gaseous GeCl3(hfac), name: trichloro(hexafluoroacetylacetonato)germane by G0W0@ωB97X-D3(BJ)//ωB97X-D3(BJ) → binding energy of occupied level 13 (counted from the highest, with levels of like energy grouped) 15.8 eV, binding energy of occupied level 14 (counted from the highest, with levels of like energy grouped) 16.0 eV, binding energy of occupied level 15 (counted from the highest, with levels of like energy grouped) 16.3 eV, binding energy of occupied level 16 (counted from the highest, with levels of like energy grouped) 16.4 eV, binding energy of occupied level 17 (counted from the highest, with levels of like energy grouped) 16.7 eV, binding energy of occupied level 18 (counted from the highest, with levels of like energy grouped) 17.3 eV
interstitial O atom in the vicinity of the a-HfO2/a-InGa3Zn2O8 interface, in amorphous HfO2, 3.1 Å away from interface 1, relaxed coordination 1 × Hf + 2 × O in charge state +2 and 4 × Hf in charge state -2 by HISS (remark: one site in one model; shallow levels aren't counted; includes a wider rearrangement of the stack; the defect moves or rebonds away from this site; its depth differs with its charge) → stable charge with the Fermi level at the VBM of amorphous InGa3Zn2O8 2 e, stable charge with the Fermi level at the CBM of amorphous InGa3Zn2O8 -2 e
4H-SiC in P63mc, Mg on Si's site next to interstitial C, on the quasi-cubic site of Si, net spin 0 μB at charge 0 and 1 μB at charge -1 by HSE06 → mass-weighted displacement ΔQ between the charge states (0/-1) 2.44 amu^½ Å, largest displacement of an atom between the charge states (0/-1) 0.52 Å
short-circuited TiN(111)/HfO2(001)/TiN(111) capacitor with a polar Pca2_1 film and Ti-terminated electrodes, 8 cation planes thick, rock-salt TiN strained to fit the film, abrupt single-domain model, polarization counted from cubic fluorite, polarized from bottom to top, with one O moved from the film's outermost layer into the electrode at the bottom interface, one per 79 Å², neutral cell by spin-polarized r²SCAN+rVV10 on geometries relaxed without spin (remark: the same calculation in r2SCAN+rVV10 missed its lab check; an electrode reconstructed; the defect may be spread over several sites; includes a slide or shear of the stack) → energy to move that O into the electrode 0.60 eV
fivefold site of ScF3(100), reaction Sc* + 3 F* + CH3CN(g) → Sc vacancy + ScF3(CH3CN)(g) at a top Sc atom (originally bonded to 5 F), 1.62 nm² supercell by RPBE//r²SCAN+rVV10 (remark: not checked against measurements; includes a rearrangement of the surface; the vacancy's form may be peculiar to r2SCAN+rVV10) → overall reaction energy per atom removed 3.59 eV
W in Im-3m, random substitution of tungsten by zirconium, defect-to-lattice-site ratio 3.0:100 by r²SCAN on PBEsol geometries → density of states at the Fermi level 0.39 states/(eV atom)
Si0.5Ge0.5(100)-(2×1) with one H on each dimer atom, then O added at 6.5 per nm², recoil ejection of SiO from the surface, kick along the outward normal to the group SiO as a whole with ligands that it shared with its neighbours, which has 2 Si-Si, 1 Si-Ge and 1 O-Si bonds to the surface and whose Si lies 3.56 Å below the highest atom, 1.22 nm² cell at 0 K, one trajectory after a recoil of 11.18 eV by r²SCAN molecular dynamics → magnetic moment within the SiO's atomic spheres (at 7.82 fs) 0.00 μB, magnetic moment within the SiO's atomic spheres (at 16.11 fs) 0.00 μB, magnetic moment within the SiO's atomic spheres (at 26.53 fs) 0.00 μB, magnetic moment within the SiO's atomic spheres (at 40.03 fs) 0.07 μB, magnetic moment within the SiO's atomic spheres (at 55.03 fs) 0.10 μB, magnetic moment within the SiO's atomic spheres (at 71.53 fs) 0.00 μB
amorphous SiOCN network in which 11% of the atoms are hydrogen (simulation cell Si40O40N18C10H14), reaction Si-O + CH3OH → Si-OCH3 + H-O of one molecule with one Si-O bond, at one 1.68 Å bond picked for a low product, with the attacked Si bonded to 2 O, 1 N and 1 C, and the leaving O to 2 Si at an angle of 153° to the bond by transition-state theory on r²SCAN+rVV10 (remark: not checked against measurements; the glass is a bond-switching model; no tunnelling or back reaction) → log10 of the prefactor in s⁻¹ (including the zero-point term, 25 °C) 12.3, log10 of the rate constant in s⁻¹ (once the molecule is beside the bond, 400 °C) 0.9, log10 of the rate per bond in s⁻¹ (in equilibrium with the gas at 1 bar, 400 °C) -1.1, log10 of the prefactor in s⁻¹ (including the zero-point term, 400 °C) 11.8, log10 of the rate constant in s⁻¹ (once the molecule is beside the bond, 900 °C) 5.4, log10 of the rate per bond in s⁻¹ (in equilibrium with the gas at 1 bar, 900 °C) 1.4
bare Ru(0001), band of the antisymmetric Ru-N stretch of NH bonded to three Ru (2 modes per cell) at the reacting site after the step NH2* → NH* + H* (earlier: NH2 is adsorbed alone), 1.0 nm² cell by PBEsol (remark: such values missed their lab check in r2SCAN+rVV10; the product may have lower forms) → harmonic wavenumber (intensity-weighted mean) 468 cm-1
Ruddlesden-Popper Sr5Ti4O13 supercell (2 f.u.) containing 1 Al and 1 Nb on the Ti sublattice, most favorable arrangement found, C2 symmetry, no external stress by r²SCAN+rVV10 (remark: not checked against measurements) → effective coordination number of Ti 6, largest displacement of Ti from its ideal site 0.11 Å, mean bond length of Nb 1.976 Å, shortest bond of Nb 1.967 Å, effective coordination number of Nb 6, largest displacement of Nb from its ideal site 0.01 Å
antipolar orthorhombic (Pbca) ZrO2 with Se on 1.56% of the anion sites, stress-free, Zr32O63Se cell by r²SCAN+rVV10 (remark: not checked against measurements) → shortest edge of the pseudocubic cell 5.057 Å, middle edge of the pseudocubic cell 5.098 Å, longest edge of the pseudocubic cell 5.284 Å
diamond-cubic Ge, Bi on a lattice site next to a single vacancy, at the measured lattice, charge -2, spin 1/2, about Cs symmetry, nucleus: Ge with 3 Ge at 2.44 to 2.45 Å and 1 Bi at 2.73 Å, 4.62 Å from the atom with the most spin, mean of 2 alike by r²SCAN on HSE06 geometries (remark: probably depends on the cell's size; sensitive to the k-mesh; the isotropic part lacks core polarization) → isotropic ⁷³Ge hyperfine coupling a -3.36 MHz, axial ⁷³Ge hyperfine coupling b (A∥ = a + 2b) -1.39 MHz
*Mo(CH3)Cl3 + *H → *MoCl3 + *CH4 on Mo(111) by harmonic transition-state theory on r²SCAN+rVV10//rev-vdW-DF2 (remark: the same calculation in rev-vdW-DF2 missed its lab check on barriers; only an estimate, as no saddle converged; further bonds break past the saddle) → log10 of the forward rate constant in s⁻¹ (200 °C, per site at unit coverages) 4.0, log10 of the forward rate constant in s⁻¹ (300 °C, per site at unit coverages) 5.7, log10 of the forward rate constant in s⁻¹ (400 °C, per site at unit coverages) 7.0, log10 of the backward rate constant in s⁻¹ (300 °C, per site at unit coverages) 3.8
a shorted capacitor of polar (Pca21) Hf0.5Zr0.5O2 (111) between Ir(111) electrodes, 6 cation planes thick, ordered alloy, fcc Ir strained to fit the film, abrupt single-domain model, polarization counted from cubic fluorite, polarized from bottom to top, with one O vacancy just above cation plane 1 from the bottom (by its place in the cubic fluorite), on a site that is fourfold in the bulk, one per 45 Å², neutral cell by RPBE on r²SCAN+rVV10 geometries (remark: not checked against measurements; includes a local reversal of the film's polarization) → vacancy formation energy (relative to O2 at 0 K, uncorrected) 3.29 eV
α-cristobalite SiO2(101) with 4.9 Q3 silanols (single Si-OH) per nm², reaction O-WCl3(OH)* + H2O → O-WCl2(OH)2* + HCl (co-reactant's ligand exchange; following O-H* + WCl5 → O-WCl4* + HCl and then O-WCl4* + H2O → O-WCl3(OH)* + HCl; the grafted W is bonded to one O and one OH of the surface), 1.63 nm² supercell by r²SCAN+rVV10 → lower bound on the transition state's imaginary frequency 42 cm-1
gas-phase addition of CH4 to iridium mono(acetylacetonate) affording IrH(acac)(CH3), acac: acetylacetonate by transition-state theory with Eckart tunneling on r²SCAN-D4//ωB97X-D3(BJ) (remark: the same calculation in ωB97M-V missed its lab check on rates; in ωB97M-V at 300 °C it's limited by collisions, so only an upper bound; overstated, as the saddle lies below the reactants; may be far slower at low pressure) → log10 of the rate constant in cm³ molecule⁻¹ s⁻¹ (100 °C, high-pressure limit) -9.2, log10 of the rate constant in cm³ molecule⁻¹ s⁻¹ (200 °C, high-pressure limit) -9.2, log10 of the rate constant in cm³ molecule⁻¹ s⁻¹ (300 °C, high-pressure limit) -9.2, log10 of the rate constant in cm³ molecule⁻¹ s⁻¹ (400 °C, high-pressure limit) -9.1